Task: estimate the HSE06 on r2SCAN+rVV10 geometries result for Be-Zr codoped zincblende GaN with 8.33% and 8.33% of the cations replaced, respectively (no applied stress, one SQS realization with cell contents Ga₄₀Be₄Zr₄N₄₈) (remark: not checked against measurements).
Answer: total energy relative to the wurtzite structure 13.6 meV per formula unit

Task: estimate the GGA-PBEsol result for layered hexagonal (held flat) GaN with Mg on 25% of the cation sites and Sn on 25% of the cation sites (stress-free, one quasi-random Ga24Mg12Sn12N48 cell) (remark: not checked against measurements).
Answer: total energy relative to the wurtzite structure 268.9 meV per formula unit